Computed values

r2SCAN+rVV10 predicts that monoclinic OsPS (P2₁/c, No. 14) has an E_form of -0.58 eV/atom. HSE06 gives tetragonal BeO₄S an E_form of -1.92 eV/atom. In experiments on BeO4S (I-4), the formation enthalpy is -284 kcal/mol (298 K). r²SCAN predicts that NiCN2 (P63/mmc) has an E_form of 0.04 eV/atom. r²SCAN predicts that ZrFe2Co3 (P6/mmm) has an E_form of -0.14 eV/atom. r²SCAN predicts that tetragonal CsO₄Re (I4₁/amd, No. 141) has an E_form of -2.05 eV/atom. Measurements on CsO4Re (Pnma) find a formation enthalpy of -1076 kJ/mol (298 K). r²SCAN predicts that NaBeF3 (Pm-3m) has an E_form of -3.15 eV/atom. r2SCAN+rVV10 gives α-HNaO (Cmcm, No. 63) an E_form of -1.46 eV/atom. Experimentally, it has a formation enthalpy of -425.61 kJ/mol (298.15 K). r²SCAN predicts that cubic TeTi₆Zn (Pm3̄, No. 200) has an E_form of -0.24 eV/atom. r2SCAN+U predicts that rhombohedral Fe₂O₁₁Sr₂W₂ (R32, No. 155) has an E_form of -2.29 eV/atom. r²SCAN gives cubic H₄MgY₃ (P4̄3m, No. 215) an E_form of -0.40 eV/atom. r2SCAN+rVV10 gives beta-B₂CaH₈ (P4₂/m, No. 84) an E_form of -0.40 eV/atom. PBE predicts that hexagonal B₂Ni₃Sc (P6/mmm, No. 191) has an E_form of -0.49 eV/atom. r2SCAN+U gives tetragonal CoLiO₄P (I4̄2d, No. 122) an E_form of -2.20 eV/atom. PBEsol gives trigonal F₄NaSc (P3, No. 143) an E_form of -3.52 eV/atom. r2SCAN+U gives orthorhombic CsF₆FeLi₂ (Imm2, No. 44) an E_form of -2.94 eV/atom. r²SCAN predicts that orthorhombic GaIrRe₂ (Cmcm, No. 63) has an E_form of 0.04 eV/atom. r²SCAN predicts that tetragonal Mg₂Ru₅Sn₃ (I4/m, No. 87) has an E_form of -0.14 eV/atom. r²SCAN predicts that hexagonal Hf₉Re₂Ta₃ (P6₃/mmc, No. 194) has an E_form of -0.10 eV/atom. PBE gives LaRu4B4 (P42/n) an E_form of -0.47 eV/atom. HSE06 gives monoclinic FeO₄Ru (P2₁/c, No. 14) an E_form of -1.24 eV/atom. r²SCAN predicts that cubic CdNi₄Zr (F4̄3m, No. 216) has an E_form of -0.34 eV/atom. r²SCAN predicts that Co3NiB4 (Pm) has an E_form of -0.28 eV/atom. r²SCAN predicts that monoclinic Fe₂Li₂MnO₅ (C2, No. 5) has an E_form of -1.91 eV/atom. r²SCAN predicts that tetragonal FeMnTe₂ (P4̄m2, No. 115) has an E_form of -0.32 eV/atom.